{"compound": "ScPd₂Ga(101̄0) surface", "space_group": "P6₃/mmc", "system": "11.1-Å-thick slab", "method": "PET-MAD-S 1.6 (machine-learned potential)", "surface energy [J/m²]": 1.86}
{"compound": "K2CN2", "space_group": "C2/m", "system": "(100) surface, 8.1 Å film", "method": "HISS", "remark": "doubtful: it includes the strain energy of another functional's geometry", "surface energy [J/m²]": 0.51}
{"compound": "Mg₂CdZnSe₄(1 0 0) surface", "space_group": "I4̄2m", "system": "11.8-Å-thick slab", "method": "HSE", "surface energy [J/m²]": 1.06}
{"compound": "YScZnIn(1 1 0) surface", "space_group": "F4̄3m", "system": "5.0-Å-thick slab", "method": "HSE12s", "remark": "doubtful: it includes the strain energy of another functional's geometry", "surface energy [J/m²]": 1.11}
{"compound": "Mn₂Ni₄Zn₃(1 1 0) surface", "space_group": "C2/m", "system": "9.9-Å-thick slab", "method": "DFT-LDA", "remark": "doubtful: it includes the strain energy of another functional's geometry", "surface energy [J/m²]": 2.85}
{"compound": "Ti₂TaMo₂(0001) surface", "space_group": "R3̄m", "system": "4.6-Å-thick slab", "method": "LDA (VWN)", "remark": "doubtful: it includes the strain energy of another functional's geometry", "surface energy [J/m²]": 2.42}
{"compound": "BaNb2O6", "space_group": "Pbam", "system": "(100) surface, 12.1 Å film", "method": "r2SCAN+D3(BJ)-ATM", "surface energy [J/m²]": 0.89}
{"compound": "Al₃PAs₂(1 0 0) surface", "space_group": "I4̄m2", "system": "7.9-Å-thick slab", "method": "BLYP", "remark": "doubtful: it includes the strain energy of another functional's geometry", "surface energy [J/m²]": 0.69}
{"compound": "Co₂PtCu₂(1 1 0) surface", "space_group": "Immm", "system": "8.4-Å-thick slab", "method": "HSE", "remark": "doubtful: it includes the strain energy of another functional's geometry", "surface energy [J/m²]": 1.19}
{"compound": "Zr6GaBi2", "space_group": "P-62m", "system": "(10-10) surface, 13.3 Å film", "method": "GGA-PBEsol", "surface energy [J/m²]": 1.51}
{"compound": "CaLaIrCu(1 1 0) surface", "space_group": "Amm2", "system": "8.6-Å-thick slab", "method": "r2SCAN+SOC", "remark": "doubtful: it includes the strain energy of another functional's geometry", "surface energy [J/m²]": 0.90}
{"compound": "IrRhCoCu(112̄0) surface", "space_group": "P3m1", "system": "7.9-Å-thick slab", "method": "r²SCAN", "remark": "doubtful", "surface energy [J/m²]": 2.46}
{"compound": "LaCu₂P₂(1 0 0) surface", "space_group": "I4/mmm", "system": "5.8-Å-thick slab", "method": "PET-MAD-S 1.6 (machine-learned potential)", "surface energy [J/m²]": 1.45}
{"compound": "WNi₂(1 1 0) surface", "space_group": "Immm", "system": "4.2-Å-thick slab", "method": "PET-OMat-S (machine-learned potential)", "surface energy [J/m²]": 2.35}
{"compound": "BaY₃Ru(0 0 1) surface", "space_group": "Pmma", "system": "19.9-Å-thick slab", "method": "HISS", "remark": "doubtful: it includes the strain energy of another functional's geometry", "surface energy [J/m²]": 0.56}
{"compound": "InSn2Te3", "space_group": "P-3m1", "system": "(11-20) surface, 6.6 Å film", "method": "r2SCAN+SOC", "remark": "doubtful: it includes the strain energy of another functional's geometry", "surface energy [J/m²]": 0.34}
{"compound": "θ-tantalum mononitride(112̄0) surface", "space_group": "P6̄m2", "system": "5.9-Å-thick slab", "method": "SevenNet-0 (machine-learned potential)", "surface energy [J/m²]": 2.06}
{"compound": "Zr₈C₃N₂(1 1 0) surface", "space_group": "C2/m", "system": "5.6-Å-thick slab", "method": "HISS", "remark": "doubtful: it includes the strain energy of another functional's geometry", "surface energy [J/m²]": 2.28}
{"compound": "PtPd₆Ag₂(1 0 0) surface", "space_group": "C2/m", "system": "8.3-Å-thick slab", "method": "EAM (force field)", "surface energy [J/m²]": 1.56}
{"compound": "Ru₃CoAl₄(1 0 0) surface", "space_group": "I4/mmm", "system": "6.2-Å-thick slab", "method": "SevenNet-l3i5 (machine-learned potential)", "surface energy [J/m²]": 2.23}
{"compound": "stannous oxide (SnO)", "space_group": "P2₁2₁2₁", "system": "(0 1 0) surface plane, 8.2-Å-thick slab", "method": "HSE", "surface energy [J/m²]": 0.44}
{"compound": "Zr4RhGa", "space_group": "I422", "system": "(100) surface, 16.6 Å film", "method": "r2SCAN+D3(BJ)+SOC", "remark": "doubtful: it includes the strain energy of another functional's geometry", "surface energy [J/m²]": 2.27}
{"compound": "SrPtZn(101̄0) surface", "space_group": "P6̄2m", "system": "6.3-Å-thick slab", "method": "GGA-PBEsol", "surface energy [J/m²]": 0.92}
{"compound": "SrMnSi(1 0 0) surface", "space_group": "P4/nmm", "system": "7.9-Å-thick slab", "method": "GGA-PBEsol", "surface energy [J/m²]": 1.10}